Simulation summary

| crystal | space group | case | theory | remark | result |
|---|---|---|---|---|---|
| H-covered Ge(001)-2×1, with one P atom as the first atom's partner in its dimer | - | reaction H* + H* → H2(g) (recombinative desorption) at neighbouring atoms of two dimers in one row (Ge-H and Ge-H), no H on P, 2.56 nm² cell | r²SCAN+rVV10 | not checked against measurements | E_rxn to fully separated products 1.51 eV; pre-desorption reaction energy (to adsorbed products) 1.44 eV; product desorption energy 0.06 eV |
| reaction of SiH3-Cl with F⁻ in water that breaks the Si–Cl bond | - | 1 M etchant, 3 more waters treated explicitly, associative channel | DLPNO-CCSD(T)/CBS//B3LYP-D4 plus ωB97M-V/SMD solvation | this method missed its lab check; the change with temperature is unreliable; rough, as its top isn't a saddle | per-bond log10 TST rate (rate in s⁻¹) for 1 M etchant at T = 80 °C 7.1 |
| dysprosium oxide (Dy2O3) | Ia-3, no. 206 | molybdenum-on-dysprosium substitution, site 8a, first coordination shell 6 × O, average site–O distance 2.28 Å | r²SCAN with HSE06 band edges | - | zero-phonon line (ZPL) for hole capture at q = +1 2.78 eV; relaxation energy E_rel (hole capture, initial charge +1) 0.89 eV; mean phonon energy ħω for hole capture at q = +1 70 meV; lower bound on the Huang–Rhys factor S for hole capture in charge state +1 12.8; classical hole capture barrier (q = +1) 1.00 eV; 300 K emission peak width (FWHM) for capture of a VBM hole by the +1 charge state 0.63 eV |
| electron-induced heterolytic cleavage HfBr2 → HfBr⁺ + Br⁻ in the gas phase | - | - | PBE0-D3(BJ)//ωB97X-D3(BJ) | not checked against measurements | thermochemical threshold at 0 K 8.20 eV |
| neutral Si–O bond hydrolysis in Si(OH)2F–OSiH3 (SiO2 cluster model) in water | - | 3 additional explicit water molecules, pure water, associative mechanism | DLPNO-CCSD(T)/CBS//B3LYP-D4 plus ωB97M-V/SMD solvation | this method missed its lab check; in ωB97M-V/SMD it lies below a neighboring minimum, so is no barrier from that side | ΔG‡(TS2, H transfer) measured from the separated reactants at 25 °C 57.4 kJ/mol |
| titanium aluminide (TiAl) | P4/mmm, no. 123 | chemical (antisite) disorder, chemical long-range order 0.00 on a scale from 0 for random to 1 for ordered, stationary atoms, mean over directions | LDA + Kubo-Greenwood on PBEsol geometries | not checked against measurements | ρ_res 152 micro-ohm cm |
| an isolated pair of neutral Ir atoms | - | lowest electronic state found, head-on collision, by centre-of-mass energy | scalar-relativistic MP2 | not checked against measurements; lacks spin-orbit coupling, which matters here | distance of closest approach at 30 eV 1.436 Å; distance of closest approach at 100 eV 1.221 Å; distance of closest approach at 300 eV 1.006 Å |
| SiO2 on fully strained Si0.75Ge0.25(001) (a_∥ = a_Si) | - | Si dangling bond (backed by two Si and one Ge, a centre of the Pb family) near the interface, distance from interface 1 into the Si0.75Ge0.25: 0.9 Å | HSE06 | one site in one model | total spin moment in charge state +1 0.00 μ_B; length of the shortest bond formed by the Si atom, with Si, in the +1 charge state 2.282 Å; IAO atomic charge of Si for the defect in charge state +1 0.16 e |
| Ag substitution for Ti at the (011) TB of C54 TiSi2 | - | most stable site, one solute atom per 1.13 nm², with a the shortest axis and c the longest | r2SCAN | - | nearest Si neighbour distance from the Ag solute 2.74 Å; nearest Ti neighbour distance from the Ag solute 3.08 Å; Ag solute charge from Bader analysis -0.16 e; atomic volume of the Ag solute (Voronoi) 16.7 Å3 |
| InGaZnO4 (amorphous) | - | O atom (bonded to 1 In and 2 Ga at 1.82 to 2.18 Å), undefected host, quenched structure no. 6 | LAK on r²SCAN geometries | such values missed their lab check; a learned potential made the glass | oxygen-17 quadrupolar coupling C_Q 4.64 MHz |
| the gas-phase reaction CH3NCHC(CH2)OH → CH2NCHC(CH2)OH + H | - | - | ωB97M(2)//PBE0-D3(BJ) | not checked against measurements | heat of reaction, ΔH, at 298 K 358.1 kJ/mol |
| β-gallium oxide | - | nickel-on-gallium substitution, 6-fold O-coordinated Ga site, mean distance 2.00 Å, total magnetic moment 0 μB for q = +1 and 1 μB for q = 0 | r2SCAN | from an extrapolated curve; such barriers missed their lab check, and real ones can be far lower | electron capture barrier E_b (classical, CCD, initial charge state q = +1) 0.56 eV |
| Ge atom dissolved interstitially in amorphous Ti37Al27C36 | - | initially placed in the largest voids and relaxed, averaged over sites | r2SCAN | a learned potential made the glass | μ(Ge) at the equilibrium site 0.0 μ_B; nearest-neighbour distance from Ge at its equilibrium position 2.33 Å |
| Ta(NH)F* + HF* formation from Ta(HF)(NH)F* on the (10-11) plane of ε-TaN with a terminating N layer | - | - | harmonic transition-state theory on r²SCAN+rVV10//rev-vdW-DF2 | the same calculation in rev-vdW-DF2 missed its lab check on barriers; freeing the products takes more than this barrier; a reactant or product has no intact minimum | lg(k_fwd/s⁻¹) at 200 °C 7.5; lg(k_fwd/s⁻¹) at 300 °C 8.5; lg(k_fwd/s⁻¹) at 400 °C 9.3 |
| electron-induced heterolytic cleavage WF4Cl → WF4⁺ + Cl⁻ in the gas phase | - | - | CCSD(T)//ωB97X-D3(BJ) | not checked against measurements | thermochemical threshold at 0 K 8.70 eV |
| Si-intercalated hcp Ru(0001) / hcp Ru(0001) junction at 3.5 Si atoms per nm² | - | listed in order from bottom to top, close-packed rows aligned in plane | PBEsol | the same calculation in r2SCAN missed its lab check; an idealized interface; the parted faces rebuild | work of separation for the easiest cleavage plane 5.35 J/m^2 |
| amorphous oxide with a metal composition of In:Ga:Zn = 1:2:1 | - | O atom (bonded to 3 Ga and 1 Zn; 2.92 Å from the defect) at an O vacancy (charge 0; the missing O was bonded to 2 Ga and 1 Zn; nearest metals Ga at 1.5 Å, Ga at 1.6 Å, Zn at 2.1 Å, Zn at 3.4 Å and Ga at 3.5 Å) | HSE06 on r²SCAN geometries | such values missed their lab check; a learned potential made the glass | oxygen-17 quadrupolar coupling C_Q 4.12 MHz |
| Si(100)-(2×1), with one H on each dimer atom | - | etch step (*Si)2(*SiH)SiF + HF(g) + HF(g) → (*Si)(*SiH)SiF2 + *SiH + HF(g) (HF breaking the Si-Si back bond, with a second HF as the proton's relay), 1.18 nm² cell | ωB97M-V//r²SCAN+rVV10 | r2SCAN+rVV10 missed its lab check on barriers | reaction barrier with respect to the adsorbed reactant 1.49 eV; transition-state energy vs. reactants at infinite separation 0.75 eV; backward barrier from an intermediate 1.95 eV |
| the gas-phase dissociative ionization e⁻ + IrH(CO)4 → IrH(CO)3⁺ + CO + 2 e⁻ | - | - | B2GP-PLYP-D3(BJ)//ωB97X-D3(BJ) | not checked against measurements | thermochemical threshold at 0 K 10.01 eV |
| interstitial hydrogen in amorphous indium gallium zinc oxide (In:Ga:Zn = 4:1:1) | - | q = -1, H–In = 1.85 and 1.91 Å, nearest O at 2.56 Å from H | r2SCAN | a learned potential made the glass; this method's wavenumbers just missed their lab check | ω_max of H (harmonic) 1643 cm⁻¹; Bader charge on H -0.44 e |
| amorphous oxide with a metal composition of In:Ga:Zn = 1:1:2 | - | Zn atom (bonded to 4 O; 3.67 Å from the defect) at an O vacancy (charge +2; the missing O was bonded to 1 In and 3 Zn; nearest metals In at 2.1 Å, Zn at 2.3 Å, Zn at 2.5 Å, Zn at 2.8 Å and Ga at 3.4 Å) | r2SCAN | not checked against measurements; a learned potential made the glass; without the cell's charged background, about 0.2 eV higher per unit of positive charge; with the core hole its sign may differ | initial-state chemical shift of the Zn 1s binding energy from its mean in the defect-free film -0.16 eV; initial-state Zn 1s core-level shift (CLS) from the same atom's binding energy in the pristine structure 0.04 eV |
| V_O near the interfaces of a HfO2/SiO2 bilayer on Si(001) | - | 0.3 Å into the Si from interface 1, the upper (001) face of Si against SiO2, total charge +1, reaction: Si-H-Si → Si-Si + H on a nearby anion | HSE06 + transition-state theory with a kT/h prefactor | one path at one site in one model; the products have a lower arrangement; not checked against measurements | log10 of the backward rate constant in s⁻¹, including ZPE correction, at 125 °C -3.4; log10 of the backward rate constant in s⁻¹, including ZPE correction, at 400 °C 3.5 |
| SiO2 on Si(001) (model 3) | - | O atom (bonded to 2 Si at 1.63 to 1.66 Å with an angle of 145°; 2.5 Å from the defect's centre; 0.1 Å into the Si from the interface) at a regular Si-Si bond with added S (charge 0; 1.5 Å into the Si from the interface) in a stack | HSE06 | one small model of the interface | ground-state IAO charge of O -0.88 e |
| clean Cu(111) | - | surface Cu atom (bonded to 9 Cu, and to Cl of the adsorbate; level with the adsorbate-free surface's top heavy atom; one of 3 alike) beside reacted ZnCl2 (split into ClZn (on Cu) and Cl (on Cu)), at a coverage of 1.14/nm² | r²SCAN ΔSCF on r²SCAN+rVV10 geometries | its lab check passed, but had no case like this; other products may be lower | BE(Cu 2p3/2) relative to the Fermi edge with single-line experimental calibration 932.56 eV; XPS chemical shift of Cu 2p3/2 from the substrate component -0.24 eV; initial-state contribution to the Cu 2p3/2 core-level shift relative to the substrate peak -0.34 eV; final-state relaxation term in BE(Cu 2p3/2) − BE(substrate Cu 2p3/2) 0.10 eV |
| silicon carbide (SiC) | P63mc, no. 186 | 4H, uniaxial compressive stress along [10-10] | PBEsol | - | σ_true (compression positive) at compressive strain ε = 0.8% 3.76 GPa; σ_true (compression positive) at compressive strain ε = 2% 9.51 GPa; σ_true (compression positive) at compressive strain ε = 4% 19.3 GPa; σ_true (compression positive) at compressive strain ε = 6% 29.2 GPa; σ_true (compression positive) at compressive strain ε = 8% 38.9 GPa; σ_true (compression positive) at compressive strain ε = 10% 48.3 GPa |
| gaseous Co(NMe2) | - | name: (dimethylamido)cobalt | r²SCAN-D4//ωB97X-D3(BJ) | a ground state's spin is unsure | electronic spin-state splitting E_quintet − E_triplet 0.11 eV |
| the gas-phase reaction InH2(NCO) → InH2 + NCO | - | - | PBE0-D3(BJ) | not checked against measurements | bond-breaking enthalpy at 298 K 388.9 kJ/mol; ΔS of reaction at T = 298 K and p = 1 bar 144 J/(mol K) |
| wurtzite-phase AlN | - | (0001) film strained biaxially by +1%, single-domain switching through the nonpolar layered hexagonal structure | r²SCAN+rVV10 | not checked against measurements | ferroelectric switching energy barrier 356.3 meV per formula unit |
| mono-H-terminated Ge(110), one H per top-layer Ge | - | etch step (*Ge)GeF3 + HF(g) + NH3(g) → *GeH + GeF4(g) + NH3(g) (HF breaking the last Ge-Ge back bond, with NH3 as the proton's relay; once the site has reacted with 2 HF), surface unit cell of 1.36 nm² | HSE06-D3(BJ)//r²SCAN+rVV10 | r2SCAN+rVV10 missed its lab check on barriers; a higher saddle may lie on the way; a lower path may exist; the saddle covers only a later part of the step | reaction barrier with respect to the adsorbed reactant 0.78 eV; transition-state energy vs. reactants at infinite separation -0.21 eV |
| SiH3(NiPr2) adsorbed on bare monoclinic HfO2(-111) | - | coverage 0.76 per nm², reacted: split into SiC6H16N (on O) and H (on Hf), 1 Si-H bond opened | rev-vdW-DF2//r²SCAN+rVV10 | not checked against measurements; other products may be lower | E_ads for reactive adsorption from the gas phase (negative if exothermic) -1.47 eV |
| a-Si3N4 surface bearing 4.3 NH2 groups and 4.3 NH groups per nm² | - | reaction Mo(C6H6)2 → Mo(C6H6)* + C6H6 at a full inhibitor layer of acetic acid (bound by AcOH + NH2* → C2H3O2* + NH3; 4.3 per nm²), less one molecule per cell,, surface cell area 1.16 nm², p = 10 Pa | transition-state theory on optB88-vdW//r²SCAN+rVV10 | not checked against measurements; a structure isn't fully relaxed; its edge-sharing tetrahedra may be unusually reactive; one patch of a glass that a learned potential made; the slab has a lower form; with estimated vibrations | log10 of the net rate per site in s⁻¹ at 150 °C, for this reaction in the absence of competing ones -7.3; log10 of the net rate per site in s⁻¹ at 250 °C, for this reaction in the absence of competing ones -5.3; log10 of the net rate per site in s⁻¹ at 350 °C, for this reaction in the absence of competing ones -4.0 |
| an isolated pair of neutral W and Au atoms | - | lowest electronic state found, classical scattering by the repulsive part of the potential, by centre-of-mass energy | scalar-relativistic ωB97M-V | not checked against measurements | diffusion cross section at 100 eV 5.49 Å²; diffusion cross section at 300 eV 3.68 Å²; diffusion cross section at 1000 eV 2.22 Å²; diffusion cross section at 3000 eV 1.31 Å² |